DFT results

Al2CdS3Se in P1, neutral interstitial Al (Al_i), supercell size: 35 atoms, reference: pure elements by MACE-MPA-0+D3(BJ) (machine-learned potential) -> formation energy 2.34 eV
GaCoFe in I4mm, neutral Fe vacancy defect (VFe), 27-atom supercell by PBEsol -> density of states within about 0.4 eV of the Fermi level 0.787 states/eV per atom, spin polarisation near the Fermi level -36.69 %, net spin moment of the cell 27.31 μB, largest spin moment on one atom 2.254 μB